Q: What does vdW-DF3-opt1 give for a neutral Si-on-Ga antisite in V5Ga2Si (space group Fmmm) (32-atom cell, from the pure elements) (remark: doubtful: it includes the strain energy of another functional's geometry)?
A: The formation energy E_f is -1.03 eV.

Q: What does DFT (r2SCAN) give for the neutral iron vacancy in LiFePb₂O₆ (space group R3) (vs. pure elements, 40 atoms/cell) (remark: doubtful: the cell may not be fully relaxed)?
A: The formation energy E_f is 4.81 eV.

Task: estimate the vdW-DF2 result for a neutral K vacancy in K2Na3AuO4 (space group C2/m) (30-atom cell, from the pure elements) (remark: doubtful: it includes the strain energy of another functional's geometry).
Answer: formation energy E_f 2.33 eV

Q: What does PET-MAD-S 1.6 (machine-learned potential) give for the neutral calcium vacancy (9-fold site) in Ca₈Bi₅S (space group I4̄) (vs. pure elements, 28 atoms/cell)?
A: The formation energy E_f is 3.15 eV.

Task: estimate the hybrid DFT (HSE06) result for a neutral Rh-on-Ga antisite (site 3 of 3) in Sr2Rh3CuGa4 (space group P-4m2) (30-atom cell, from the pure elements) (remark: doubtful: it includes the strain energy of another functional's geometry).
Answer: formation energy E_f 1.39 eV

Task: estimate the DFT (PBEsol) result for the neutral tellurium vacancy (site 2 of 2) in BaSn₅Te₆ (space group C2/m) (vs. pure elements, 36 atoms/cell) (remark: doubtful).
Answer: formation energy E_f 1.92 eV

Q: What does DFT (PBEsol) give for a neutral phosphorus self-interstitial in TaNbMo₅P₇ (space group P3m1) (vs. pure elements, 42 atoms/cell)?
A: The formation energy E_f is 4.97 eV.

Q: What does r2SCAN+D3(BJ) give for a neutral hafnium self-interstitial in HfVBr₆ (space group P3̄1m) (vs. pure elements, 24 atoms/cell)?
A: The formation energy E_f is 2.20 eV.

Task: estimate the hybrid DFT (HSE06) result for a neutral Mg-on-Ni antisite in MgNiF5 (space group C2/c) (28-atom cell, from the pure elements) (remark: not the ground state; doubtful: it includes the strain energy of another functional's geometry).
Answer: formation energy E_f -2.00 eV

Task: estimate the hybrid DFT (HSE06) result for a neutral cobalt antisite on the silicon site in CaCo₂SiP (space group I4mm) (vs. pure elements, 25 atoms/cell) (remark: doubtful: it includes the strain energy of another functional's geometry).
Answer: formation energy E_f 3.43 eV

Task: estimate the hybrid DFT (HSE06) result for the neutral germanium vacancy in Li₂ZnGeO₄ (space group Pmn2₁) (vs. pure elements, 32 atoms/cell) (remark: doubtful: it includes the strain energy of another functional's geometry).
Answer: formation energy E_f 11.40 eV

Task: estimate the PET-MAD-S 1.6 (machine-learned potential) result for a neutral gallium antisite on the lanthanum site in La₂Pd₄GaAs₃ (space group P4̄m2) (vs. pure elements, 30 atoms/cell).
Answer: formation energy E_f 4.53 eV

Task: estimate the DFT (PBEsol) result for a neutral gallium antisite on the aluminum site in ordered BaGa₀.₅Al₀.₅ (space group R3m) (vs. pure elements, 28 atoms/cell).
Answer: formation energy E_f -0.39 eV

Q: What does hybrid DFT (HSE06) give for the neutral lithium vacancy in high-pressure Ama2 LiBH₄ (vs. pure elements, 48 atoms/cell) (remark: doubtful: it includes the strain energy of another functional's geometry)?
A: The formation energy E_f is 5.28 eV.

Task: estimate the MACE-MPA-0 (machine-learned potential) result for a neutral boron antisite on the iridium site in Ba₂Ir₂BGe₂ (space group C2/m) (vs. pure elements, 28 atoms/cell).
Answer: formation energy E_f 2.30 eV

Q: What does DFT (PBEsol) give for a neutral Cl vacancy in a sheet of ZrBrCl (36-atom cell, from the pure elements)?
A: The formation energy E_f is 4.15 eV.